DFT results

Na4HfSe4 (P42/nmc); r2SCAN+rVV10; magnetization M 0.00 μ_B/atom
PtAgBi2 (P-3m1); r2SCAN meta-GGA; magnetization M 0.00 μ_B/atom
hexagonal Hf2Ta2VAlC4 (P63/mmc, #194); r2SCAN meta-GGA; magnetization M 0.00 μ_B/atom
Ba2Cu2HfSe5 (C2/m); r2SCAN meta-GGA; magnetization M 0.00 μ_B/atom
weberite-type La3TaO7 (Cmcm); r2SCAN meta-GGA; magnetization M 0.00 μ_B/atom
triclinic Lu8AgGe3O20 (P1, #1); r2SCAN meta-GGA (remark: the magnetic order is undecided); magnetization M 0.00 μ_B/atom
cubic AgPd3S4 (Pm-3n, #223); r2SCAN meta-GGA (remark: the magnetic order is undecided); magnetization M 0.04 μ_B/atom
monoclinic Th4C2O (C2/m, #12); r2SCAN meta-GGA (remark: the magnetic order is undecided); magnetization M 0.00 μ_B/atom
monoclinic Sc8OsAu2 (C2/m, #12); r2SCANh; magnetization M 0.00 μ_B/atom
Li12Pa3WSe16 (P1); r2SCAN meta-GGA (remark: the magnetic order is undecided); magnetization M 0.03 μ_B/atom
orthorhombic CuNiSbS3 (P212121, #19); r2SCAN meta-GGA; magnetization M 0.00 μ_B/atom
monoclinic ScAsO3 (P21/m, #11); r2SCAN meta-GGA; magnetization M 0.00 μ_B/atom
tetragonal Ca4In2N (I41/amd, #141); r2SCAN meta-GGA; magnetization M 0.00 μ_B/atom
rhombohedral LuW7S16 (R3m, #160); HSE06+D3 (remark: the magnetic order is undecided); magnetization M 0.00 μ_B/atom
BaCu6As2 (P4/mmm); r2SCAN meta-GGA; magnetization M 0.00 μ_B/atom
orthorhombic La2Pt4Al3 (Cmce, #64); r2SCAN meta-GGA; magnetization M 0.00 μ_B/atom